amorphous InGaZnO4 (cooled at 3 K/ps), O atom (bonded to 1 In and 2 Ga; 3.72 Å from the defect) at interstitial H (charge -1; as a hydroxyl; nearest metals In at 2.5 Å, Zn at 2.6 Å, In at 2.6 Å, Ga at 2.8 Å and Zn at 2.8 Å) | LAK on r2SCAN geometries (remark: such values missed their lab check; a learned potential made the glass; it may ionize in a larger cell; metals trap two of the electrons, and in HSE06 such forms are almost never as stable as charge +1) | NQCC C_Q for ¹⁷O 3.89 MHz